Calculated properties

NO adsorbed on Ru(0001), with a full layer of H in fcc hollows, coverage 0.99 per nm², intact
functional: vdW-DF2
remark: not checked against measurements; a bond of the surface opens
adsorption energy (negative if bound): -0.91 eV

NMe2Pr adsorbed on hydroxylated α-Al2O3(0001), with 15.3 bridging OH per nm², non-dissociative adsorption, θ = 0.73 nm⁻²
functional: ωB97M-V//r2SCAN+rVV10
remark: not checked against measurements
adsorption energy (negative if bound): -0.86 eV

SiCl₄ adsorbed on germanium (100)-(2×1) terminated with one H per dimer atom, non-dissociative adsorption, θ = 0.78 nm⁻²
functional: RPA+rSE@PBEsol//r2SCAN+rVV10
remark: not checked against measurements
adsorption energy (negative if bound): -0.37 eV

AlMe3 adsorbed on bare Ag(111), coverage 0.87 per nm², intact
functional: vdW-DF2
remark: the same calculation in r2SCAN+rVV10 missed its lab check; counts from the monomer, though the vapour can be largely dimers
adsorption energy (negative if bound): -0.43 eV

GaMe3 adsorbed on fluorinated monoclinic ZrO2(-111), with 18.0 F per nm², non-dissociative adsorption, θ = 0.75 nm⁻²
functional: r2SCAN+rVV10
remark: not checked against measurements; the surface is metastable, as it has a lower form; a bond of the surface opens
adsorption energy (negative if bound): -0.74 eV

SiCl₄ adsorbed on the amorphous Ta₂O₅ surface carrying 4.7 OH per square nanometre, non-dissociative adsorption, θ = 0.79 nm⁻²
functional: rev-vdW-DF2//r2SCAN+rVV10
remark: not checked against measurements; one small patch, and a learned potential made the glass; the surface is metastable, as it has a lower form; at best metastable, as a reacted form is lower in r2SCAN+rVV10
adsorption energy (negative if bound): -0.53 eV

Ta(CH₃O)₅* on Al-terminated Al₃Ta(110)
functional: r2SCAN+rVV10//rev-vdW-DF2
remark: the same calculation in rev-vdW-DF2 missed its lab check; some starts fell apart, so it may be short-lived
adsorption energy E_ads (negative = bound): -3.80 eV
formation energy w.r.t. Ta(s) + CH₄(g) + H₂O(g) + H₂(g): -1.39 eV

TaCl₄* on Si-terminated TaSi₂(101̄2)
functional: RPBE//rev-vdW-DF2
remark: the same calculation in rev-vdW-DF2 missed its lab check; some starts fell apart, so it may be short-lived
adsorption energy E_ads (negative = bound): -0.94 eV
formation energy relative to Ta(s), HCl(g) and H₂(g): -3.31 eV

HCl on the fluorinated (111) surface of bixbyite In₂O₃ carrying 3.4 bridging F atoms per nm², non-dissociative adsorption, θ = 0.56 nm⁻²
functional: rev-vdW-DF2//r2SCAN+rVV10
remark: not checked against measurements; at best metastable, as a reacted form is lower in r2SCAN+rVV10
adsorption energy (negative if bound): -0.17 eV

EtSH adsorbed on bare cubic TaN(100), distorted, non-dissociative adsorption, θ = 0.65 nm⁻²
functional: RPA@PBEsol//r2SCAN+rVV10
remark: not checked against measurements; the program warned about an electronic state; the thin slab distorts; the surface is metastable, as it has a lower form
adsorption energy (negative if bound): -0.97 eV

SiHMe3 adsorbed on bare InP(110), non-dissociative adsorption, θ = 0.68 nm⁻²
functional: RPBE-D3//r2SCAN+rVV10
remark: the same calculation in r2SCAN+rVV10 missed its lab check
adsorption energy (negative if bound): -0.56 eV

InCl₃ adsorbate on TiN(111) capped with a saturated NH layer in place of the next N layer, non-dissociative adsorption, θ = 1.08 nm⁻²
functional: vdW-DF2
remark: not checked against measurements; an idealized termination; counts from the monomer, though the vapour can be largely dimers
adsorption energy (negative if bound): -1.28 eV

SiH₃OC(CH₃)(CHC(CH₃)(O)) on Ir(211)
functional: RPBE//rev-vdW-DF2
remark: the same calculation in rev-vdW-DF2 missed its lab check; a lower, chelated state may have been missed; some starts fell apart, so it may be short-lived
adsorption energy E_ads (negative = bound): -1.03 eV
formation energy (gas-phase reference states: CH₄, H₂O, SiH₄, H₂): 5.18 eV

Mo(NMe2)4 adsorbed on α-cristobalite SiO2(101) with 4.9 single silanols per nm², non-dissociative adsorption, θ = 0.61 nm⁻²
functional: rev-vdW-DF2//r2SCAN+rVV10
remark: the same calculation in r2SCAN+rVV10 missed its lab check
adsorption energy (negative if bound): -0.82 eV

CO2 adsorbed on Rh(111)
functional: r2SCAN+rVV10//rev-vdW-DF2
remark: the same calculation in rev-vdW-DF2 missed its lab check; the slab's lower magnetic state isn't used
adsorption energy E_ads (negative = bound): -0.27 eV
formation energy (gas-phase references: H₂O, CH₄, H₂): 2.06 eV

CoCp2 adsorbed on 4H-SiC(0001), with one OH on each top Si atom, non-dissociative adsorption, θ = 1.02 nm⁻²
functional: rev-vdW-DF2//r2SCAN+rVV10
remark: not checked against measurements; the gap nearly closes, so it's sensitive to the cell and method; an idealized termination
adsorption energy (negative if bound): -0.47 eV

atomic F on the (101̄0) surface of GaN whose topmost Ga and N atoms each carry one NH₂ and one H, respectively, coverage of 1.01 × 10¹⁴ cm⁻²
functional: HSE06-D3//r2SCAN+rVV10
remark: not checked against measurements; at best metastable, as a reacted form is lower in r2SCAN+rVV10
adsorption energy (negative if bound): -2.13 eV
adsorption energy referenced to half a gas-phase F₂ molecule: -1.35 eV

Al(CH3CH(CH2)CH3)2(hfac) adsorbed on Al-terminated θ-CuAl2(001), hfac: hexafluoroacetylacetonate
functional: rev-vdW-DF2
remark: this method missed its lab check
adsorption energy E_ads (negative = bound): -2.69 eV
formation energy relative to Al(s), CH₄(g), H₂O(g), HF(g) and H₂(g): 10.35 eV

HfCp(NMe2)3 adsorbed on β-Si3N4(0001) with 6.0 OH and 6.0 NH per nm², non-dissociative adsorption, θ = 0.67 nm⁻²
functional: r2SCAN+rVV10
remark: not checked against measurements; the surface is metastable, as it has a lower form; at best metastable, as a reacted form is lower in r2SCAN+rVV10
adsorption energy (negative if bound): -1.01 eV

SiF3CH3 adsorbed on Mo(110)
functional: optB88-vdW//rev-vdW-DF2
remark: the same calculation in rev-vdW-DF2 missed its lab check
adsorption energy E_ads (negative = bound): -0.41 eV
formation energy (gas-phase reference states: CH₄, SiH₄, HF, H₂): -4.43 eV

Zr(NMe2)4 adsorbed on amorphous HfO2 with 6.7 OH per nm², non-dissociative adsorption, θ = 0.84 nm⁻²
functional: rev-vdW-DF2//r2SCAN+rVV10
remark: not checked against measurements; one small patch, and a learned potential made the glass; at best metastable, as a reacted form is lower in r2SCAN+rVV10; a bond of the surface opens
adsorption energy (negative if bound): -1.86 eV

MoO₂Cl₂ on Si-terminated tetragonal MoSi₂(112) with 7.3 preadsorbed H atoms per nm², cell cross-section 1.24 nm^2
functional: r2SCAN+rVV10//rev-vdW-DF2
remark: the same calculation in rev-vdW-DF2 missed its lab check on clean surfaces; the surface itself rearranges; the layer rearranges into a higher form than its reference, and a lower one may exist; an adsorbed state may be short-lived; it may split as it lands
adsorption energy E_ads (negative = bound): -2.92 eV
adsorption energy relative to that on the clean surface (positive = destabilized): 0.33 eV

AlMe2Cl adsorbed on Pt(111), with a quarter layer of O in fcc hollows (2×2), non-dissociative adsorption, θ = 0.94 nm⁻²
functional: vdW-DF2
remark: not checked against measurements; counts from the monomer, though the vapour can be largely dimers; at best metastable, as a reacted form is lower in r2SCAN+rVV10
adsorption energy (negative if bound): -1.39 eV

pyridine adsorbed on bare rutile TiO2(110), non-dissociative adsorption, θ = 0.87 nm⁻²
functional: rev-vdW-DF2//r2SCAN+rVV10
remark: depends on the slab's thickness
adsorption energy (negative if bound): -1.35 eV